Simulation summary

amorphous HfO<sub>2</sub> surface with an OH density of 6.7 nm⁻² and chemisorbed O-Ru(C<sub>6</sub>H<sub>6</sub>)(chd·H)* formed when Ru(C<sub>6</sub>H<sub>6</sub>)(chd) reacts at O-H* with H transferred to the chd ligand, reaction Ru(C6H6)(chd·H)* + H2 → RuH(C6H6)(chd·H)* + H* (with that H on an atom that held the fragment), 1.19 nm² cell, gas at 10 Pa by transition-state theory on rev-vdW-DF2//r²SCAN+rVV10 (remark: not checked against measurements; a barrierless path may exist; a lower path may exist; one patch of a glass that a learned potential made; with estimated vibrations) => log k (base 10, k in s⁻¹) for the surface reaction from the adsorbed state at 250 °C -5.9
amorphous SiO<sub>2</sub> with 4.1 OH per 100 Å² of surface, reaction O-[C5H10F3Si]* + MoCl5 → O-MoCl4* + [C5H10F3Si]Cl at a full inhibitor layer of (dimethylamino)dimethyl(3,3,3-trifluoropropyl)silane (bound by SiMe2(C2H4CF3)(NMe2) + H* → SiC5H10F3* + C2H7N; 2.1 per nm²), less one molecule per cell,, 1.45 nm² cell, gas at 10 Pa by transition-state theory on optB88-vdW//r²SCAN+rVV10 (remark: not checked against measurements; one patch of a glass that a learned potential made; the slab has a lower form; with estimated vibrations) => log k (base 10, k in s⁻¹) for the surface reaction from the adsorbed state at 400 °C -4.2